Within LAK, YGe2InTe5 [P3m1] (remark: doubtful: the gap is so narrow that the bands may be inverted) is found to have a hole eff. mass (directional harmonic avg.) of 1.179 m_e.
perovskite-type YRh3B [Pm-3m] (+1.5% biaxial strain in the (110) plane) was studied in PBE, where its density of states within about 0.2 eV of the Fermi energy equals 0.750 states/eV per atom, its strain energy equals 6.324 meV/atom and its mean biaxial stress (tension positive) equals 4.397 GPa.